Task: estimate the r²SCAN+rVV10//rev-vdW-DF2 result for acac* + N2H4* → Hacac* + NH2NH* on Mo(321) (Hacac: acetylacetone (enol), acac: acetylacetonate) (remark: the same calculation in rev-vdW-DF2 missed its lab check).
Answer: transition-state energy relative to the separately adsorbed reactants 1.34 eV

Q: What does r²SCAN+rVV10//rev-vdW-DF2 give for the reaction cyclo[C(CH)CHCHCHCH]* + O* → cyclo[C(C)CHCHCHCH]* + OH* on Ir(211) (remark: the same calculation in rev-vdW-DF2 missed its lab check)?
A: The transition-state energy relative to the separately adsorbed reactants is 1.45 eV.

Q: What does RPBE//rev-vdW-DF2 give for the surface step CHCHCHCHC* + O* → CCHCHCHC* + OH* on the (0001) face of cobalt (remark: the program warned about an electronic state)?
A: The transition-state energy relative to the separately adsorbed reactants is 1.02 eV.

Q: What does RPBE//rev-vdW-DF2 give for the reaction Ti(CH3)Cl3* + Si* → Ti(CH3)Cl2* + SiCl* on Si-terminated C54-TiSi2(111) (remark: the surface itself rearranges; the barrier may be too low, as DFT didn't follow the whole path)?
A: The transition-state energy relative to the separately adsorbed reactants is 0.69 eV.

Q: What does rev-vdW-DF2 give for the reaction Ru(tmm)(CO)3* + O* → Ru(CO)3* + CH2C(CH2)CH2O* on Ru(0001) (tmm: trimethylenemethane) (remark: this method missed its lab check; DFT didn't follow the whole path)?
A: The transition-state energy relative to the separately adsorbed reactants is 1.81 eV.

Q: What does optB88-vdW//rev-vdW-DF2 give for NbCl5* + Si* → NbCl4* + SiCl* on Si-terminated NbSi2(10-12) (remark: the same calculation in rev-vdW-DF2 missed its lab check; the saddle has no imaginary mode on a rigid slab)?
A: The transition-state energy relative to the separately adsorbed reactants is 1.14 eV.

Task: estimate the rev-vdW-DF2 result for the reaction between surface-bound Al(CH3) and H that leaves Al and CH4 adsorbed on the (110) plane of tungsten (remark: this method missed its lab check).
Answer: transition-state energy relative to the separately adsorbed reactants 1.96 eV

Task: estimate the RPBE//rev-vdW-DF2 result for the reaction SiH4* + I* → SiH3* + HI* on Si-terminated Mo3Si(110).
Answer: transition-state energy relative to the separately adsorbed reactants 1.64 eV

Q: What does rev-vdW-DF2 give for the Langmuir–Hinshelwood step SiF* + H* → HF* + Si* on Si-terminated tetragonal MoSi2(112) (remark: this method missed its lab check; the surface itself rearranges)?
A: The transition-state energy relative to the separately adsorbed reactants is 1.99 eV.

Task: estimate the optB88-vdW//rev-vdW-DF2 result for RhCl(CO)2* + O* → RhCl(CO)* + CO2* over Rh(111) at an O precoverage of 6.0 per nm² (1.01 nm² cell) (remark: the same calculation in rev-vdW-DF2 missed its lab check on clean surfaces' barriers; the layer rearranges into a higher form than its reference, and a lower one may exist; the barrier may be too low, as DFT didn't follow the whole path).
Answer: transition-state energy relative to the separately adsorbed reactants 1.37 eV

Q: What does r²SCAN+rVV10//rev-vdW-DF2 give for RhCl3* + SiH3* → RhCl2* + SiH3Cl* on Si-terminated RhSi(011) (MnP-type, b < a < c) (remark: the same calculation in rev-vdW-DF2 missed its lab check; further bonds break past the saddle; the top lies below the separated reactants or products)?
A: The transition-state energy relative to the separately adsorbed reactants is 0.11 eV.

Task: estimate the optB88-vdW//rev-vdW-DF2 result for the ε-TaN(10-11) surface reaction Ta(NH)F2(ad) + H(ad) → Ta(NH)F(ad) + HF(ad) (N termination) (remark: the same calculation in rev-vdW-DF2 missed its lab check; freeing the products takes more than this barrier; only an estimate, as no saddle converged; a reactant or product has no intact minimum).
Answer: transition-state energy relative to the separately adsorbed reactants 2.99 eV